DFT results

Crystal, Space group, System, Theory, Density of states within about 0.4 eV of the Fermi level [states/eV per atom]
CuSeY2, "P2_1/m, No. 11", "neutral yttrium vacancy defect (7-fold site), 32-atom cell", HSE06, 0.506